Calculated properties

Compound  Symmetry  System  Theory  Remark  Result
the gas-phase ligand exchange TiHCpCl2 + SiH4 → TiH2CpCl + SiH3Cl  -  -  transition-state theory with Eckart tunneling on ωB97M-V//ωB97X-D3(BJ)  not checked against measurements  log10 of the rate constant in cm³ molecule⁻¹ s⁻¹ (100 °C, high-pressure limit) -27.0; log10 of the rate constant in cm³ molecule⁻¹ s⁻¹ (200 °C, high-pressure limit) -24.2; log10 of the rate constant in cm³ molecule⁻¹ s⁻¹ (300 °C, high-pressure limit) -22.3; log10 of the rate constant in cm³ molecule⁻¹ s⁻¹ (400 °C, high-pressure limit) -21.0
the aqueous equilibrium [Pb(C2H4NO2)(H2O)3]⁺ ⇌ [Pb(C2H4NO2)(OH)(H2O)] + H2O + H⁺  -  ligand, in any protonation state: glycinate  ωB97M-V/C-PCM//B3LYP-D4 with no outer waters and a literature proton hydration energy  the same calculation in ωB97M-V/SMD missed its lab check  pKa at 25 °C 4.7
amorphous indium gallium zinc oxide with an atomic ratio of In:Ga:Zn = 1:2:1  -  In atom (bonded to 6 O at 2.04 to 2.41 Å), defect-free, melt-quenched sample 8  r2SCAN  such values missed their lab check, which had only other elements; a learned potential made the glass  quadrupole coupling C_Q of ¹¹⁵In -313 MHz; field-gradient asymmetry η 0.50
a bilayer of SnSSe (Se-Sn-S from the bottom) on HfSe2 midway between AbC AbC and AbC BcA stacking  -  sites lettered from the bottom, anions in capitals, strained to a common lattice  r2SCAN+rVV10  not checked against measurements  energy relative to AbC AbC stacking 19.83 meV per unit cell; interlayer spacing between the facing atomic planes 3.287 Å; electrostatic potential step (vacuum above minus below) -309.4 mV
Pt2Si  I4/mmm  in tension along [001], other stresses relaxed  RPBE  the same calculation in r2SCAN missed its lab check; in r2SCAN an instability sets in before the peak  ideal tensile strength (first peak of the true stress) 30.1 GPa
Mn diffusion along the coincidence-site-lattice interface between Cu(111) and Ti(0001)  -  surface cell ratio 4:3, misorientation 30°, Ti strain ε1 = -0.6%, ε2 = -0.6%  RPBE  the same calculation in r2SCAN missed its lab check; an idealized interface  segregation energy from its most stable site in bulk Cu (negative if bound) -0.06 eV
CH<sub>3</sub>CH(CH<sub>2</sub>)CH<sub>3</sub> ligand loss, Al(CH<sub>3</sub>CH(CH<sub>2</sub>)CH<sub>3</sub>)2(C5H4Et)(ads) → Al(CH<sub>3</sub>CH(CH<sub>2</sub>)CH<sub>3</sub>)(C5H4Et)(ads) + CH<sub>3</sub>CH(CH<sub>2</sub>)CH<sub>3</sub>(ads), on the mixed Al/Ru-terminated RuAl(110) surface  -  -  RPBE//rev-vdW-DF2  -  energy of the transition state relative to the gas-phase reactant -0.31 eV
GaAlAs2 (P-4m2) with Zn on 3.12% of the Al sites (3.4×10²⁰ cm⁻³)  -  ordered alloy, periodic array of neutral dopants, at the undoped r2SCAN lattice, no spin-orbit coupling  TASK on r2SCAN geometries  not checked against measurements  Fermi level below the valence band edge 0.121 eV; Fermi level below the conduction band edge 2.065 eV
NbN  Fm-3m  tensile axis ∥ [210], all other σ<sub>ij</sub> = 0  r2SCAN  in r2SCAN the structure is unstable, or nearly so, even before it's strained  volume change (at 1% tensile strain) 0.3 %; volume change (at 2.5% tensile strain) 0.8 %; volume change (at 3.8% tensile strain) 1.2 %; volume change (at 4.4% tensile strain) 1.4 %; volume change (at 5% tensile strain) 1.5 %; volume change (at 6.2% tensile strain) 1.8 %
cubic Y<sub>2</sub>O<sub>3</sub>  -  Ge–Zr defect pair (Ge<sub>Y</sub>–Zr<sub>Y</sub>), charge +1, spin 1/2, on the Y site with 6 O at a mean 2.28 Å and the Y site with 6 O at a mean 2.28 Å, about C1 symmetry, nucleus: O with 1 Zr at 2.00 Å and 2 Y at 2.21 to 2.30 Å, 3.04 Å from the atom with the most spin  DD-PBE0 on HSE06 geometries  this charge is never the stable one  isotropic ¹⁷O hyperfine coupling a -30.1 MHz; axial ¹⁷O hyperfine coupling b (A∥ = a + 2b) -5.90 MHz; net spin on the atom (in its Voronoi cell) 0.054 electrons
calcium- and tin-codoped wurtzite GaN, with 4.17% and 4.17% of cation sites occupied, respectively  -  fully relaxed, one Ga<sub>44</sub>Ca<sub>2</sub>Sn<sub>2</sub>N<sub>48</sub> SQS, uniform switching through the layered hexagonal (P6_3/mmc) structure  r2SCAN+rVV10  -  volume per cation site (at the transition state) 22.80 Å³; c/a ratio (at the transition state) 1.405; calculated band gap (at the transition state) 1.62 eV
SH/H-terminated Ge(100)-(2×1) (one of each per dimer, all SH on the same side of the dimer row)  -  band of the S-H stretch of SH bonded to Ge (one mode per cell) at the reacting site before the step S-H* + SiMe3(NMe2) → S-SiMe3* + HNMe2, supercell cross-section 1.3 nm²  PBEsol  not checked against measurements  infrared intensity (per cell, field normal to the surface) 0.0 km/mol
H/Si(001)-(2×1) (fully covered apart from the reacting sites)  -  band of the bend of SiH bonded to three Si (the lower in wavenumber of 2 such; one mode per cell) at the reacting site after the step BH3(g) → BH2* + H* (at neighbouring atoms of two dimers in one row (bare Si and bare Si)), supercell cross-section 2.4 nm²  PBEsol  not checked against measurements; the product may have lower forms  infrared intensity (per cell, field normal to the surface) 0.1 km/mol
CuAu-I ordered InGaAs2  P-4m2  Te on As's site next to a vacancy of As, In and Ga in alternate (001) planes (the real alloy is mostly random), charge +2  r2SCAN  -  Bader charge of As (one atom 6.1 Å from the defect's centre) -0.68 e
F<sub>2</sub>(ads) on clean Al(111)  -  coverage 0.91 per nm², reacted: split into 2 × F (on Al), 1 F-F bond opened  rev-vdW-DF2  -  shortest bond from adsorbate F to surface Al 1.69 Å
polar orthorhombic HfO<sub>2</sub>  Pca2<sub>1</sub>  La–Mg defect pair (La<sub>Hf</sub>–Mg<sub>Hf</sub>), lowest-energy structure taken separately for each charge  HSE06  the pair may not be bound; not checked against measurements  transition level above the valence band top at a hydrostatic volume change of -1.5% (-1/-3) 1.810 eV; transition level above the valence band top at a hydrostatic volume change of +1.5% (-1/-3) 1.719 eV; transition level above the valence band top at -2% biaxial strain in the (001) plane (-1/-3) 1.861 eV; transition level above the valence band top at +2% biaxial strain in the (001) plane (-1/-3) 1.662 eV; transition level above the valence band top at -1% strain under uniaxial stress along [100] (-1/-3) 1.744 eV; transition level above the valence band top at +1% strain under uniaxial stress along [100] (-1/-3) 1.778 eV
hydroxylated (0001) surface of wurtzite ZnO with 5.6 bridging OH groups per nm²  -  surface Zn atom (bonded to 4 O; 1.3 Å below the adsorbate-free surface's top heavy atom; one of 2 alike) beside the adsorbed product of the step O-SnMe3* + H2O → O-SnMe2(OH)* + CH4 (earlier: SnMe4 binds at O-H and loses Me as CH4), adsorbed at an areal density of 0.92/nm²  PBEsol ΔSCF on r2SCAN+rVV10 geometries  its lab check passed, but had no case like this; the slab has an unscreened polarization field; the slab's own field lowers the top's lines by roughly 0.2 eV against the substrate's; its calibration, in a metal, may not carry over; the product may have lower forms  core-level Zn 2p3/2 binding energy (from the vacuum level of the adsorbate-free surface, calibrated to one measured line) 1024.43 eV
ordered Hf<sub>0.5</sub>Zr<sub>0.5</sub>O<sub>2</sub>  Pc  C–Mg defect pair (C<sub>O</sub>–Mg<sub>Hf</sub>), polar orthorhombic phase, Hf and Zr in alternate (001) planes, charge -1, spin 1/2, on the O site with 2 Hf and 1 Zr at a mean 2.11 Å, about C1 symmetry, nucleus: O with 1 C at 1.40 Å, 1 Mg at 2.01 Å and 1 Zr at 2.14 Å, 1.4 Å from the atom with the most spin  PBEsol on HSE06 geometries  -  isotropic ¹⁷O hyperfine coupling a -7.20 MHz; axial ¹⁷O hyperfine coupling b (A∥ = a + 2b) -21.5 MHz; quadrupole coupling eQVzz/h of ¹⁷O -6.85 MHz; net spin on the atom (in its Voronoi cell) 0.132 electrons
freestanding Hf<sub>0.5</sub>Zr<sub>0.5</sub>O<sub>2</sub> membrane with (101) faces and 6 cation layers, derived from the tetragonal P42/nmc polymorph  -  indexed on a 3.6 × 3.6 × 5.2 Å cell, Hf and Zr in alternate planes, 1×2 cell, bare, doped with 1 Si for Hf per 90 Å² cell, dopants in the middle layers  r2SCAN+rVV10  not checked against measurements  mean change on doping in the bond vectors of cation layer 1 (counted from the face with the higher vacuum level before doping) 0.11 Å; mean change on doping in the bond vectors of cation layer 2 (counted from the face with the higher vacuum level before doping) 0.13 Å; mean change on doping in the bond vectors of cation layer 3 (counted from the face with the higher vacuum level before doping) 0.17 Å; mean change on doping in the bond vectors of cation layer 4 (counted from the face with the higher vacuum level before doping) 0.10 Å; mean change on doping in the bond vectors of cation layer 5 (counted from the face with the higher vacuum level before doping) 0.04 Å; mean change on doping in the bond vectors of cation layer 6 (counted from the face with the higher vacuum level before doping) 0.02 Å
interstitial H in the near-interface region of the SiO<sub>2</sub>/GaN(1-100) system  -  on the a-SiO<sub>2</sub> side, 0.1 Å from interface 1, bonds to N: 1 at charge +1, 1 at charge -1  HSE06  one site in one model; the H stays a proton, with its electrons on the stack's own atoms  net spin moment (charge state 0) 1 μB; length of the H atom's shortest bond, to N (charge state 0) 1.019 Å; intrinsic atomic orbital (IAO) charge of the H atom (charge state 0) 0.29 e; largest Hirshfeld spin of one atom, on Ga (charge state 0) 0.36 μB
beta-Ga<sub>2</sub>O<sub>3</sub>  -  Ca–Mg defect pair (Ca<sub>Ga</sub>–Mg<sub>Ga</sub>), lowest-energy structure taken separately for each charge  HSEsol  the pair may not be bound; the supercell may bias an open shell's anisotropy; not checked against measurements  lowest principal value of the elastic dipole (positive if it expands the crystal) (charge -1, Fermi level at the valence band top) 17.0 eV; middle principal value of the elastic dipole (positive if it expands the crystal) (charge -1, Fermi level at the valence band top) 18.3 eV; highest principal value of the elastic dipole (positive if it expands the crystal) (charge -1, Fermi level at the valence band top) 22.9 eV
Si-N bond breaking by H2O (aqueous, Si3N4 cluster model Si(NH<sub>2</sub>)<sub>2</sub>(OH)-NHSiH<sub>3</sub>)  -  1 additional explicit water molecule(s), neat water, associative pathway  ωB97M-V/C-PCM//B3LYP-D4  this method missed its lab check  Gibbs energy of the product complex relative to the separated reactants (25 °C) -27.8 kJ/mol
amorphous Ga-Zn oxide (Ga:Zn = 1:5)  -  Zn atom (bonded to 4 O; 3.81 Å from the defect) at an O vacancy with one H 2.1 Å away (charge -1; as H on metal; the missing O was bonded to 1 Ga and 2 Zn; the metals nearest to the vacant site are Ga at 1.4 Å, Zn at 1.7 Å, Zn at 1.7 Å, Zn at 2.9 Å and Ga at 3.2 Å)  r2SCAN  such values missed their lab check; a learned potential made the glass; metals trap two of the electrons, and in HSE06 such forms are almost never as stable as charge +1  quadrupole coupling C_Q of ⁶⁷Zn 21.3 MHz; field-gradient asymmetry η 0.87
indium gallium oxide (amorphous, 1 In per 5 Ga)  -  Ga atom (bonded to 4 O; to 5 O without the defect; 3.33 Å from the defect) at interstitial H (charge +1; as a hydroxyl; nearest metals Ga at 2.5 Å, In at 2.6 Å, Ga at 2.6 Å, Ga at 2.7 Å and In at 2.8 Å)  r2SCAN  such values missed their lab check; a learned potential made the glass; the sign means little, as η is near 1  quadrupole coupling C_Q of ⁷¹Ga 20.9 MHz; field-gradient asymmetry η 0.99